[DFT-HSE06] AlBN2 (space group #8), +1% biaxial strain in the (010) plane, other dimensions held: calculated band gap = 3.52 eV
[DFT-r2SCAN] ordered Mo0.25W0.75O3 (space group #8) (remark: doubtful): conduction-band effective mass = 0.43 m0